Computed values

Calculations on CrTiF7 in Imma with a study of an altermagnet's splitting in HSE06 (with r²SCAN+U's k-mesh correction) (remark: from a coarse k-mesh) yield a mean altermagnetic splitting in HSE06 of 0.010 eV.